First-principles data

rev-vdW-DF2 run on β-KrF2 finished: calculated direct band gap = 2.744 eV
HSE06 hybrid DFT run on orthorhombic Ni4VHfSi4 (Cmmm) (remark: doubtful: it includes the strain energy of another functional's geometry) finished: formation enthalpy = -0.6 eV atom⁻¹
v2-sregTM run on Pt2Ge3Se5 (R-3m), at 3 GPa (remark: doubtful) finished: DOS near E_F (about ±0.2 eV) = 0.420 states/eV per atom
GAM run on orthorhombic GaZn3Ir2Fe4Ru2Ti4 (Fmm2), at 2 GPa (remark: doubtful) finished: calculated energy gap = 0.0 eV
HSE06 hybrid DFT run on ScIr2In (Fm-3m) finished: formation enthalpy = -0.9 eV atom⁻¹
MACE-MPA-0 (machine-learned potential) run on tetragonal Pt2ScSi2 (I4/mmm) finished: C44 = 51.34 GPa, Poisson's ratio from the Hill-averaged bulk and shear moduli = 0.429, speed of sound (longitudinal, polycrystalline) = 4.353 km s⁻¹, speed of sound (shear waves, polycrystal) = 1.538 km s⁻¹, elastic Debye temperature θ_D = 205.5 K
r2SCAN meta-GGA run on triclinic InBa (P-1) finished: average volume per atom = 39 Å³/atom
r2SCAN meta-GGA run on tetragonal Al3Co2Fe2Si (P4/mmm), +2% uniaxial strain along [001], other dimensions held finished: magnetization M = 0.2 Bohr magnetons per atom